First-principles data

| Crystal | Symmetry | Case | Functional | Result |
|---|---|---|---|---|
| tantalum disilicide (TaSi2) | - | thin film exposing the (0001) face, roughly 9 Å in thickness, outermost Ta sites occupied by Nb | PBE | density of states within about 0.2 eV of the Fermi level 0.715 states/eV per atom |
| La2NiSi3 (11-20) surface | P-6m2 | 6.0-Å-thick slab | PBE | density of states within about 0.2 eV of the Fermi level 0.904 states/eV per atom |
| In3Pd2 (10-10) surface | P-3m1 | 12.0-Å-thick slab | LDA | density of states within about 0.2 eV of the Fermi level 0.393 states/eV per atom |
| tantalum(III) nitride (TaN) | - | thin film exposing the (10-10) face, roughly 8 Å in thickness, outermost Ta sites occupied by V | PBE | density of states within about 0.2 eV of the Fermi level 0.617 states/eV per atom; spin polarisation near the Fermi level 51.86 %; largest spin moment on one atom 1.203 μB |
| copper germanium telluride (Cu2GeTe3) | Imm2 | - | r²SCAN | density of states within about 0.2 eV of the Fermi level 0.151 states/eV per atom |
| FeB-type TiSi | Pnma | (001) surface, 5.0 Å film | PBEsol | density of states within about 0.2 eV of the Fermi level 1.225 states/eV per atom |
| IrPdGe2 | Pmc21 | - | r²SCAN | density of states within about 0.2 eV of the Fermi level 0.168 states/eV per atom |
| Bi2CoSe4 | R-3m | 2D slab, layer number N = 1 | rev-vdW-DF2 | density of states within about 0.2 eV of the Fermi level 0.357 states/eV per atom; spin polarisation near the Fermi level 81.26 %; largest spin moment on one atom 0.869 μB |